Calculated properties

WRh5Ir4 (P1) by r2SCAN meta-GGA -> electric field gradient V_zz at W 7.17 ×10²¹ V/m², asymmetry parameter of the electric field gradient at W 0.32
Ba₈RhPd₂Pt (Cmmm) by r2SCAN meta-GGA -> electric field gradient V_zz at Rh -2.54 ×10²¹ V/m², asymmetry parameter of the electric field gradient at Rh 0.09, electric field gradient V_zz at Pd 2.30 ×10²¹ V/m², asymmetry parameter of the electric field gradient at Pd 0.47, modulus of the palladium nuclear quadrupole coupling e²Qq/h 36.7 MHz, position of the highest-frequency peak in the palladium NQR spectrum 10.6 MHz
NiGe(BO3)2 (R-3) by r2SCAN+U -> electric field gradient V_zz at Ni -0.61 ×10²¹ V/m², asymmetry parameter of the electric field gradient at Ni 0.00, modulus of the nickel nuclear quadrupole coupling e²Qq/h 2.38 MHz, position of the highest-frequency peak in the nickel NQR spectrum 1.19 MHz, electric field gradient V_zz at Ge -0.59 ×10²¹ V/m², asymmetry parameter of the electric field gradient at Ge 0.00
LaNiAs₂ (Cmcm) by r2SCAN meta-GGA -> electric field gradient V_zz at La 5.18 ×10²¹ V/m², asymmetry parameter of the electric field gradient at La 0.33, modulus of the lanthanum nuclear quadrupole coupling e²Qq/h 25.8 MHz, position of the highest-frequency peak in the lanthanum NQR spectrum 5.46 MHz, electric field gradient V_zz at Ni 2.22 ×10²¹ V/m², asymmetry parameter of the electric field gradient at Ni 0.35
Ce₅ON₄ (Immm) by r2SCAN meta-GGA -> electric field gradient V_zz at O -0.21 ×10²¹ V/m², asymmetry parameter of the electric field gradient at O 0.57, modulus of the oxygen nuclear quadrupole coupling e²Qq/h 0.129 MHz, position of the highest-frequency peak in the oxygen NQR spectrum 0.037 MHz
Cs₂CaVCl₆ (Fm3̄m) by r2SCAN+U+rVV10 -> electric field gradient V_zz at Cs 0.00 ×10²¹ V/m², electric field gradient V_zz at Ca 0.00 ×10²¹ V/m², electric field gradient V_zz at V 0.006 ×10²¹ V/m², asymmetry parameter of the electric field gradient at V 0.00, modulus of the vanadium nuclear quadrupole coupling e²Qq/h 0.0070 MHz, position of the highest-frequency peak in the vanadium NQR spectrum 0.0015 MHz
orthorhombic holmium orthoferrite by r2SCAN+U -> electric field gradient V_zz at Fe 1.47 ×10²¹ V/m², asymmetry parameter of the electric field gradient at Fe 0.83
VAgGa (P2₁/m) by r2SCAN meta-GGA -> electric field gradient V_zz at V 2.76 ×10²¹ V/m², asymmetry parameter of the electric field gradient at V 0.20, modulus of the vanadium nuclear quadrupole coupling e²Qq/h 3.47 MHz, position of the highest-frequency peak in the vanadium NQR spectrum 0.741 MHz, electric field gradient V_zz at Ag 1.06 ×10²¹ V/m², asymmetry parameter of the electric field gradient at Ag 0.10